[PBE+U] Gd₂EuPd₉As₆ (No. 12): net magnetization = 0.4 μB per atom
[PBE+U] Gd₂GeAs₂ (No. 72): net magnetization = 2.9 μB per atom